Calculated properties

Crystal	Space group	Case	Functional	Remark	Result
rhombohedral AlInN2	R-3m	-	PET-OMat-S (machine-learned potential)	-	formation enthalpy -0.37 eV/atom
SnTe2	-	sheet	RPBE+D3	doubtful	near-Fermi-level density of states (DOS, window half-width ≈ 0.2 eV) 0.463 states/eV per atom